DFT results

* CaPbMo2O8 [I-4], neutral Mo vacancy (site 2 of 2), 24-atom cell: r²SCAN net spin magnetization integrated over the cell 2 μB, maximum site-projected spin moment 0.800 μB
* ordered Ge1.5Si1.5N4 [R3, rhombohedral], neutral vacancy on the Ge sublattice, 28-atom simulation cell: vdW-DF-cx net spin magnetization integrated over the cell 4 μB, maximum site-projected spin moment 0.506 μB
* CdInAlO4 [Cm, monoclinic], neutral vacancy on the Cd sublattice, 28-atom supercell, -1.6% in-plane biaxial strain, (11-20)-oriented in the ordered crystal's frame: GGA-PBEsol net spin magnetization integrated over the cell 2 μB, maximum site-projected spin moment 0.327 μB
* SiC [R3m], Bi substituting for Si, under +2% of biaxial strain in the (111) plane, 1 in 16: GGA-PBE (remark: doubtful) net spin magnetization integrated over the cell 0.026 μB, maximum site-projected spin moment 0.001 μB
* MgHfTiO5 [C2/m, monoclinic], La incorporated on the Hf sublattice, 1 in every 6 substituted: GGA-PBEsol net spin magnetization integrated over the cell 1 μB, maximum site-projected spin moment 0.400 μB
* GeP, Si incorporated on the P sublattice (site 1 of 3) in a sheet, 1 in every 18 substituted: HSE06+D3(BJ) net spin magnetization integrated over the cell 1 μB, maximum site-projected spin moment 0.236 μB
* AlBN2 [Pmc21], neutral H interstitial, 64-atom cell: r²SCAN net spin magnetization integrated over the cell 1 μB, maximum site-projected spin moment 0.163 μB
* InGa2Al3N6 [P3m1], Cd substituting for Ga (site 2 of 2), 1 in 6: SCAN (remark: doubtful) net spin magnetization integrated over the cell 0.250 μB, maximum site-projected spin moment 0.070 μB
* ScGe2SbTe5 [P3m1], neutral Te vacancy (next to 3 Sc), 36-atom cell: LDA net spin magnetization integrated over the cell 0.000 μB, maximum site-projected spin moment 0.000 μB
* ScNbN2Br2, C incorporated on the N sublattice (site 2 of 2) in a sheet, 25% C-doped: GGA-PBEsol (remark: doubtful: the moment doesn't fit the electron count, so bands are partly filled on this k-mesh) net spin magnetization integrated over the cell 0.520 μB, maximum site-projected spin moment 0.152 μB
* ordered Hf0.25Zr0.5Ti0.25O2 [C222, orthorhombic], N incorporated on the O sublattice (next to 1 Hf and 2 Zr), 4.17% N-doped: r²SCAN net spin magnetization integrated over the cell 1 μB
* GaS, Sb substituting for S in a sheet, 1 in 18: LDA (remark: doubtful) net spin magnetization integrated over the cell 0.000 μB, maximum site-projected spin moment 0.000 μB
* Mg3ZnO4 [C2/m], Cu substituting for Zn, 1 in 4: LDA+U net spin magnetization integrated over the cell 1 μB, maximum site-projected spin moment 0.652 μB
* monoclinic NaOH, Cl incorporated on the O sublattice, 1 in every 8 substituted: LDA (remark: doubtful) net spin magnetization integrated over the cell 0.098 μB, maximum site-projected spin moment 0.002 μB
* Cd3SSe2 [Cm, monoclinic], neutral vacancy on the Cd sublattice (site 1 of 6), 36-atom simulation cell: GGA-PBEsol (remark: doubtful) net spin magnetization integrated over the cell 0.494 μB, maximum site-projected spin moment 0.074 μB
* Ge2SiN4 [Cc], neutral Ge vacancy (site 2 of 2), 28-atom cell: PW91 net spin magnetization integrated over the cell 4 μB, maximum site-projected spin moment 0.638 μB